- RbFrSeS₃ (Cm): HSE12s computed band gap 0.00 eV
- SeTe2 (P1), +0.5% biaxial strain in the (001) plane: HSE06+D3 computed band gap 1.16 eV
- WPtSn₂S₃Se₅ (Pm): DFT-HSE06 computed band gap 0.00 eV
- MgS (I4̄m2), in the unit cell of MnS: DFT-HSE06 computed band gap 4.62 eV
- stannite SnHgCu₂Se₄ (I4̄2m): N12 computed band gap 0.00 eV; vs measured: band gap 0.17 eV (stannite, 300 K, direct)
- Hf₆Te₃Se (Amm2): HSE12s computed band gap 0.00 eV
- Si₂GeSn (Fmm2), uniaxial strain ∥ [001]: +0.5%: r2SCAN+rVV10 computed band gap 0.00 eV
- Al₃La (Pm3̄m): DFT (LDA) computed band gap 0.00 eV